Calculations on a C atom (in C8H12HfNO2; bonded to H and 2 O) of the adsorbed product of the step O-Hf(C5H5)(NMe2)2* + HCOOH → O-Hf(C5H5)(NMe2)(O2CH)* + HNMe2 (earlier: HfCp(NMe2)3 binds at O-H and loses NMe2 as HNMe2) on α-cristobalite SiO2(101) with 4.9 single silanols per nm² (coverage 0.61 per nm²) with r2SCAN ΔSCF on r2SCAN+rVV10 geometries (remark: its lab check passed, but had no case like this; the product may have lower forms; less sure, as electrons probably drifted into a level that the hole pulls down) yield a core-level C 1s binding energy (from the vacuum level of the adsorbate-free surface, calibrated to one measured line) of 294.32 eV.